* CaOs2Si2 [I4/mmm]: DFT-PBE formation enthalpy -0.51 eV atom⁻¹
* lithium antimonate (LiSbO3) [No. 161]: DFT (r2SCAN) (remark: without LO-TO splitting) maximum zone-center phonon frequency (no LO-TO splitting) 794 cm-1
* LiIr2Ga [No. 225]: DFT-PBE ħω_p (minimum over directions) 8.00 eV, maximum plasma frequency over all directions 8.00 eV, Fermi velocity (RMS average) 6.22 10⁵ m/s, resistivity–MFP product 5.6 10⁻¹⁶ Ω m², ρλ along the best axis 5.6 10⁻¹⁶ Ω m², resistivity–mean free path product along the least favorable axis 5.6 10⁻¹⁶ Ω m²
* ZrNbB2 [Amm2]: DFT-PBE volume 12.5 Å^3/atom
* Ag2IrNbS4 [No. 160]: r2SCAN+rVV10 mass per unit volume 6.79 g/cm^3, energy relative to competing phases 41 meV/atom, energy of cohesion 4.76 eV atom⁻¹
* Ba4N2HCl [No. 164]: r2SCAN+rVV10 volume 24.5 Å^3/atom
* Sc6IrAlSn [No. 174]: DFT (r2SCAN) calculated bandgap 0.00 eV
* ScTeCl [No. 59]: r2SCAN+rVV10 (remark: without LO-TO splitting) maximum zone-center phonon frequency (no LO-TO splitting) 297 cm-1
* TiCrRe2 [No. 225]: DFT-PBE volume 14.2 Å^3/atom
* Na2HfSe3 [No. 162]: r2SCAN+rVV10 magnetic moment per atom 0.00 μB/atom
* Ta6NbGe [I212121]: DFT (r2SCAN) mass per unit volume 14.73 g/cm^3, energy of cohesion 7.42 eV atom⁻¹, density of states at the Fermi energy 0.87 per eV per atom
* Li5VOF5 [No. 123]: hybrid DFT (HSE06) volume 8.7 Å^3/atom
* Zn3Al2Te6 [No. 146]: derived from HSE06 and from r2SCAN's bands fitted to HSE06's (with spin-orbit coupling) calculated band gap in the presence of spin-orbit coupling 2.24 eV
* BaCaTl [No. 107]: DFT-PBEsol formation enthalpy -0.34 eV atom⁻¹
* RbCoP [P4/nmm]: r2SCAN+rVV10 formation enthalpy -0.47 eV atom⁻¹
* yttrium oxyiodide (YOI) [No. 129]: r2SCAN+rVV10, averaged at 300 K direction-averaged hole mass 0.70 m_e
* Rb2NiCl6 [No. 225], start: r²SCAN: G0W0@r2SCAN smallest direct energy gap from single-shot GW with r²SCAN orbitals and eigenvalues 2.59 eV, difference between the direct and fundamental band gaps (G0W0 from r2SCAN) 0.03 eV
* CaBePH [No. 186]: DFT (r2SCAN) mass per unit volume 2.43 g/cm^3, energy relative to competing phases 107 meV/atom, energy of cohesion 3.69 eV atom⁻¹
* thulium oxyiodide (TmOI) [No. 129], temperature: 300: Boltzmann equation in r2SCAN+rVV10 directionally averaged lattice thermal conductivity κL at 300 K from the r2SCAN phonon BTE 6.04 W m⁻¹ K⁻¹, minimum principal component of κph(300 K) from the BTE at the r²SCAN level 0.66 W m⁻¹ K⁻¹, r2SCAN+rVV10 anisotropy ratio (max/min) of the lattice thermal conductivity at 300 K 13.2, r2SCAN+vdW average phonon linewidth-to-frequency ratio at 300 K 1.7 %, wave-like tunneling fraction of the lattice thermal conductivity at 300 K from the Boltzmann transport equation with r2SCAN 2 %
* Rb3Cl2 [No. 166]: DFT (r2SCAN) spectral width of the transparent region above the lowest plasmon frequency 5.30 eV, spectral width of the hyperbolic region 1.24 eV, CIELAB chroma C*ab 63, L* 52, redness (a*) -19, b* color value (+ yellow, − blue) 60
* RbAlSi2Te6 [No. 1]: r2SCAN+rVV10 mass per unit volume 4.54 g/cm^3, energy relative to competing phases -17 meV/atom, energy of cohesion 3.38 eV atom⁻¹
* Ca4Ti3O10 [Pbca]: hybrid DFT (HSE06) calculated Eg^dir 4.05 eV
* AcTh2 [No. 139]: PBEsol with the coupling to phonons Sommerfeld coefficient 24.94 mJ/(mol K²)
* CdCrSe2 [No. 24]: hybrid DFT (HSE06) calculated Eg^dir 1.12 eV